At the DFT-HSE06 level, orthorhombic Ag₂CdGeSeTe₃ (Aem2) (Cm ordering, 42% unlike pairs) (remark: doubtful: it includes the strain energy of another functional's geometry) shows an energy relative to the Cm ordering with 50% unlike pairs of 1.081 meV per atom.

At the optB86b-vdW level, orthorhombic Li₂PbGeS₃Se (Cmc2₁) (Cm ordering, 39% unlike pairs) (remark: doubtful: it includes the strain energy of another functional's geometry) shows an energy relative to the Cm ordering with 50% unlike pairs of 0.043 meV per atom.

According to DFT-PBEsol, orthorhombic Ag₂HgGeSeTe₃ (Aem2) (Cm ordering, 42% unlike pairs) has an energy relative to the Cm ordering with 50% unlike pairs of 0.935 meV per atom.

At the DFT (LDA) level, triclinic Ti₄CoNi₃ (P1̄) (P1̄ ordering, 50% unlike pairs) (remark: doubtful: it includes the strain energy of another functional's geometry) shows an energy relative to the Cm ordering with 50% unlike pairs of -2.649 meV per atom.

At the GFN1-xTB (tight binding) level, triclinic ordered Ga₀.₃₇₅Al₀.₆₂₅As (P1) shows an energy relative to the Cm ordering with 50% unlike pairs of -1.487 meV per atom.